Computed values

r²SCAN gives hexagonal Cu3Mn3SiAs2 (space group P-62m, No. 189) a ΔEf of -0.19 eV per atom.
r²SCAN gives orthorhombic BeSiO3 (space group Cmme, No. 67) a ΔEf of -2.94 eV per atom.
r2SCAN+rVV10 predicts that orthorhombic ScPb2TlS4 (space group Cmmm, No. 65) has a ΔEf of -1.11 eV per atom.
r²SCAN gives hexagonal CuNdSi (space group P-6m2, No. 187) a ΔEf of -0.66 eV per atom.